Computed values

Within PBEsol on HSE06 geometries, an interstitial Ru atom in diamond cubic silicon (charge +1, spin 1/2, about D2d symmetry, nucleus: Si with 4 Si at 2.33 to 2.36 Å, 4.8 Å from the atom with the most spin, mean of 4 alike) (remark: the isotropic part lacks core polarization) is found to have an isotropic ²⁹Si hyperfine coupling a of 3.29 MHz and an axial ²⁹Si hyperfine coupling b (A∥ = a + 2b) of 0.13 MHz.

A Si vacancy adjacent to substitutional F on the C site in 4H-silicon carbide (4H polytype, charge +2, spin 3/2, on the hexagonal site of Si and the quasi-cubic site of C, about Cs symmetry, nucleus: Si with 4 C at 1.85 to 1.90 Å, 1.85 Å from the atom with the most spin, mean of 2 alike, the higher in isotropic coupling's size of 2 such) was studied in PBEsol on HSE06 geometries (remark: a state with opposed spins is lower; not HSE06's ground state; the isotropic part lacks core polarization), where its isotropic ²⁹Si hyperfine coupling a equals 8.55 MHz and its axial ²⁹Si hyperfine coupling b (A∥ = a + 2b) equals -0.12 MHz.

Within r²SCAN on HSE06 geometries, substitutional Fe on the Si site in β-silicon nitride (charge -1, spin 5/2, about Cs symmetry, nucleus: Si with 4 N at 1.68 to 1.75 Å, 3.05 Å from the atom with the most spin, mean of 2 alike) (remark: the isotropic part lacks core polarization) is found to have an isotropic ²⁹Si hyperfine coupling a of -3.67 MHz and an axial ²⁹Si hyperfine coupling b (A∥ = a + 2b) of -0.58 MHz.